With DFT-r2SCAN, we obtain for the Cd_Ag defect in φ-AgIn2 (I4/mcm) (x_Cd = 25%) an average of the 10 shortest interatomic distances from the doping site of 3.012 Å and a lattice volume change on a per-atom basis of 2.406 %. Calculations on a (001)-oriented slab of TiPtAu (~8 Å thick, indexed on the ordered crystal's axes, outermost Au replaced by Zn) with DFT-HSE06 yield a calculated band gap of 0.00 eV. Calculations on a (010) film of Ga (about 12 Å thick, with Al for the outermost Ga) with DFT-r2SCAN (remark: doubtful) yield a density of states N(E) averaged over approximately E_F ± 0.2 eV of 0.375 states/eV per atom. With DFT-PBEsol, we obtain for Sn3Si3N8 (Cc) (remark: doubtful: two programs disagree under PBEsol) an E_f of -0.42 eV/atom. Calculations on a (010)-oriented HfPdSb surface (Pnma) (thickness t = 6.5 Å) with MS-PBEl yield a density of states N(E) averaged over approximately E_F ± 0.2 eV of 0.457 states/eV per atom. Calculations on the (100) surface of Fe3Ir (Pmmn) (4.0 Å film) with DFT-PBEsol yield a calculated band gap of 0.00 eV. Calculations on Y7Sc7TeSe13 (R3) with DFT-HSE06 yield a density of states N(E) averaged over approximately E_F ± 0.4 eV of 0.466 states/eV per atom. Calculations on a (110)-oriented AuCu2 surface (I4/mmm) (thickness t = 10.8 Å) with r2SCAN+SOC (remark: doubtful: it includes the strain energy of another functional's geometry) yield a surface energy γ of 1.25 J m⁻². With DFT-PBEsol, we obtain for the Sb_In (q = 0) defect (site 4 of 5) in In5P4Sb (Cm) (30 atoms per supercell) a calculated largest E_g near the Fermi energy of 0.245 eV and a calculated HOMO-LUMO energy gap ΔE_HL of 0.245 eV. Calculations on the (100) surface of Hf4NiGe (I422) (12.9 Å film) with DFT-r2SCAN yield an average nearest-neighbour interatomic distance of 2.677 Å, a slab thickness between the outermost nuclei of 11.35 Å and a smallest interatomic separation of 2.577 Å. Calculations on the Pd_Pt defect (12-fold site) in Pt5Sn2 (P4/mmm) (sublattice concentration 1/20) with DFT-PBEsol yield a substitutional energy of -0.33 eV. Calculations on a (110)-oriented PdNi3B2 surface (Fmm2) (thickness t = 3.7 Å) with DFT-r2SCAN yield an average nearest-neighbour interatomic distance of 1.953 Å, a slab thickness between the outermost nuclei of 2.503 Å and a smallest interatomic separation of 1.840 Å.